First-principles data

DFT-PBE gives ZrMoCu6 (space group Pmm2) an E_f of 0.07 eV atom⁻¹.

DFT-PBE predicts that LuGa3O6 (space group Cm) has an E_f of -2.24 eV atom⁻¹.

LAK gives ordered Ta0.75Nb0.25C (space group C2/m) (remark: doubtful: it includes the strain energy of another functional's geometry) an E_f of -0.66 eV atom⁻¹.

MACE-MPA-0 (machine-learned potential) predicts that ZrPbSe3 (space group P4mm) has an E_f of -0.86 eV atom⁻¹.

DFT-PBE gives AlCuCoIr (space group F-43m) an E_f of -0.24 eV atom⁻¹.

PBE+D3(BJ) predicts that CdPtF6 (space group R-3m) has an E_f of -1.55 eV atom⁻¹.

DFT-PBEsol gives CuNa2Br3 (space group P-3m1) an E_f of -1.16 eV atom⁻¹.

DFT-PBEsol predicts that Rb2Ge2Br3I3 (space group Cm) has an E_f of -1.10 eV atom⁻¹.

DFT-PBEsol predicts that Nb2LiO5 (space group Cmmm) has an E_f of -2.51 eV atom⁻¹.

DFT-PBEsol gives ZrPdP2 (space group P4/nmm) an E_f of -0.93 eV atom⁻¹.

optB88-vdW predicts that Ti4Zr3N7 (space group C2/m) (remark: doubtful: it includes the strain energy of another functional's geometry) has an E_f of -1.91 eV atom⁻¹.

DFT-PBE gives ordered Cs0.5Na0.5Au (space group P4/mmm) an E_f of -0.25 eV atom⁻¹.